Task: estimate the HSE06@PBE result for In2GaAl5N8 (P3m1) (+0.8% biaxial strain in the (0001) plane).
Answer: calculated band gap 2.05 eV

Task: estimate the HSE06@PBE result for LiPO2 (P4mm).
Answer: calculated band gap 1.66 eV

Experiment gives unstrained ZrO2 (phase not stated) a band gap of 5.6 eV.
Task: estimate the GGA-PBE result for ZrO2 (Pca21) (+3% biaxial strain in the (100) plane, other dimensions held).
Answer: calculated band gap 3.68 eV

Q: What does r²SCAN give for WMoN2 (P63/mmc, hexagonal) ((0001)-plane biaxial strain: +1.5%)?
A: The calculated band gap is 0.00 eV.

Q: What does revPBE give for SrVBi2 (I4/mmm) (-1.5% biaxial strain in the (001) plane, other dimensions held)?
A: The calculated band gap is 0.00 eV.

Q: What does B3PW91 give for Ge7Si (P3m1)?
A: The calculated band gap is 0.96 eV.

Task: estimate the WC result for FeCoMnNi (Pmmm, orthorhombic) (remark: not the ground state).
Answer: calculated band gap 0.00 eV

Q: What does HSE give for Ba2TiSnO6 (Pmm2) (+1.5% uniaxial strain along [001])?
A: The calculated band gap is 3.17 eV.